Computed values

1. HfV3In2C2 [P3m1], Ti_V (site 3 of 3), site fraction 1/12: DFT-HSE06 substitutional energy -0.9 eV
2. K2ZnF4 (dipotassium tetrafluorozincate) [I4/mmm], Cl_F (6-fold site), site fraction 1/20: DFT-HSE06 substitutional energy 2.6 eV
3. A15 V3Sn [Pm-3n], Pd_Sn, site fraction 1/8: DFT-r2SCAN substitutional energy 0.2 eV
4. La2IrPd [Fm-3m], Mn_Ir, site fraction 1/8: DFT-PBEsol substitutional energy 2.2 eV